Calculated properties

According to r²SCAN, the Sr-Al compound Sr₃Al₈ [Immm] has a lowest optical phonon frequency ω_opt(Γ) of 31 cm⁻¹ and a highest zone-centre vibrational wavenumber excluding the longitudinal-optical (LO) shift of 366 cm⁻¹. According to r²SCAN+rVV10, the magnesium zirconium nitride MgZr₅N₆ [P3̄m1] has a lowest optical phonon frequency ω_opt(Γ) of 83 cm⁻¹ and a highest zone-centre vibrational wavenumber excluding the longitudinal-optical (LO) shift of 636 cm⁻¹. At the r²SCAN+U level, the praseodymium copper iron oxide Pr₂CuFeO₆ [P2₁/c] shows a lowest optical phonon frequency ω_opt(Γ) of 87 cm⁻¹. At the r²SCAN+U level, Cu11V6O26 [P-1] shows a lowest optical phonon frequency ω_opt(Γ) of 54 cm⁻¹. At the r²SCAN+rVV10 level, Mg2CdZn2Te5 [I-4m2] shows a lowest optical phonon frequency ω_opt(Γ) of 33 cm⁻¹, a top of the phonon spectrum at Γ with the LO–TO correction applied of 302 cm⁻¹ and a 1/ε∞ − 1/ε_0 of 0.0445. According to r²SCAN, the Y-Pd-Ga compound Y₄Pd₃Ga₁₆ [P4/mmm] has a lowest optical phonon frequency ω_opt(Γ) of 60 cm⁻¹ and a highest zone-centre vibrational wavenumber excluding the longitudinal-optical (LO) shift of 236 cm⁻¹. At the r²SCAN level, Zr₆CN₂ [P4₂/mnm] shows a lowest optical phonon frequency ω_opt(Γ) of 68 cm⁻¹ and a highest zone-centre vibrational wavenumber excluding the longitudinal-optical (LO) shift of 589 cm⁻¹. At the r²SCAN+U level, Ba2Co2AlF11 [P32] shows a lowest optical phonon frequency ω_opt(Γ) of 39 cm⁻¹. At the r²SCAN+U level, MnTiO₃-II shows a lowest optical phonon frequency ω_opt(Γ) of 160 cm⁻¹. According to r²SCAN, the zinc manganese palladium oxide Zn₂MnPd₂O₈ [C2/m] has a lowest optical phonon frequency ω_opt(Γ) of 124 cm⁻¹. At the r²SCAN+rVV10 level, the lutetium molybdenum oxide LuMoO₄ [P1̄] shows a lowest optical phonon frequency ω_opt(Γ) of 109 cm⁻¹ and a top of the phonon spectrum at Γ with the LO–TO correction applied of 848 cm⁻¹. At the r²SCAN level, Ca₂FeO₃Br [P4/nmm] shows a lowest optical phonon frequency ω_opt(Γ) of 46 cm⁻¹. At the r²SCAN+U level, Sr2NiMoO6 [I4/m] shows a lowest optical phonon frequency ω_opt(Γ) of 35 cm⁻¹. According to r²SCAN+rVV10, the lanthanum gallium oxide La₃GaO₆ [Cmc2₁] has a lowest optical phonon frequency ω_opt(Γ) of 65 cm⁻¹ and a top of the phonon spectrum at Γ with the LO–TO correction applied of 653 cm⁻¹. According to r²SCAN+U, h-Fe₃O₄ [Cmcm] has a lowest optical phonon frequency ω_opt(Γ) of 46 cm⁻¹. According to r²SCAN+U, MgFeVMo₃O₁₄ [P1] has a lowest optical phonon frequency ω_opt(Γ) of 61 cm⁻¹. At the r²SCAN+rVV10 level, the gadolinium aluminum oxide Gd₃AlO₆ [Cmc2₁] shows a lowest optical phonon frequency ω_opt(Γ) of 74 cm⁻¹. According to r²SCAN+rVV10, NaSbS₂ [C2/m] has a lowest optical phonon frequency ω_opt(Γ) of -170 cm⁻¹ and a top of the phonon spectrum at Γ with the LO–TO correction applied of 346 cm⁻¹. At the r²SCAN+U level, the titanium vanadium oxide Ti₂V₄O₉ [P3̄c1] shows a lowest optical phonon frequency ω_opt(Γ) of 103 cm⁻¹. At the r²SCAN+U level, the indium vanadium oxide In₂V₂O₇ [I4₁md] shows a lowest optical phonon frequency ω_opt(Γ) of -56 cm⁻¹. According to r²SCAN, the strontium iron oxide Sr₃Fe₂O₅ [Immm] has a lowest optical phonon frequency ω_opt(Γ) of 83 cm⁻¹. According to r²SCAN+U, the magnesium nickel oxide MgNi₄O₈ [R3̄m] has a lowest optical phonon frequency ω_opt(Γ) of 182 cm⁻¹. At the r²SCAN+rVV10 level, K3SbS3 [P213] shows a lowest optical phonon frequency ω_opt(Γ) of 46 cm⁻¹, a top of the phonon spectrum at Γ with the LO–TO correction applied of 346 cm⁻¹ and an average polar-mode frequency ⟨ω⟩ of 106 cm⁻¹. According to r²SCAN+rVV10, the magnesium mercury telluride Mg₂HgTe₃ [Cc] has a lowest optical phonon frequency ω_opt(Γ) of 24 cm⁻¹ and a top of the phonon spectrum at Γ with the LO–TO correction applied of 280 cm⁻¹.